First-principles data

Within WC, Fe2 Ni7 (P$\bar{3}$1m, trigonal) is found to have a magnetic moment of 1.08 μB/atom. N4 Nb1 Zr4 (I4/m, tetragonal) was studied in GGA-PBEsol, where its elastic constant C33 equals 484.6 GPa, its elastic constant C44 equals 113.6 GPa, its Poisson's ratio (Hill average) equals 0.257, its longitudinal speed of sound in a polycrystal equals 7.564 km/s, its transverse speed of sound in a polycrystal equals 4.329 km/s and its elastic Debye temperature equals 613.3 K.